amorphous SiO2 with 4.1×10¹⁴ OH/cm², reaction OH* + triazole → C2H2N3* + H2O (triazole = 1,2,4-triazole), 1.45 nm² supercell by r2SCAN+rVV10 (remark: one patch of a glass that a learned potential made; the slab has a lower form) => Si–N bond length of the newly formed bond in the product 1.76 Å
β-Si3N4(0001) terminated with 6.0 NH2 and 6.0 NH groups per nm², reaction N-H* + SiH2(NHtBu)2 → N-SiH2(NHtBu)* + tBuNH2 (first ligand exchange), 1.50 nm² surface cell by r2SCAN+rVV10 => length of the newly formed Si-N bond in the product 1.70 Å